First-principles data

When a Cl atom occupying a Se lattice site (Cl_{Se}) (site 3 of 3) in triclinic Sc5 Se5 Te1 [P-1, #2] (substitution level 1/15) is calculated with optB88-vdW, the density of states within about 0.4 eV of the Fermi level is 0.533 states/eV per atom.
We ran r2SCAN+D3(BJ) on a (100) slab of monoclinic In1 La3 Sn3 [C2/m, #12] (film thickness 11.4 Å) and found that its work function is 3.1 eV.
We ran SevenNet-0+D3(BJ) (machine-learned potential) on triclinic In4 S1 Se3 [P1, #1] (remark: doubtful: it relaxed to a cell whose proportions differ from the given one's by over 8%) and found that its volume is 25 Å³ per atom.
When neutral Co on the Ge site (Co_{Ge}) in tetragonal Co2 Ge1 Mn1 [P4/mmm, #123] (vs. pure elements, 32 atoms/cell) is calculated with DFT-PBEsol, the formation energy is 1.4 eV.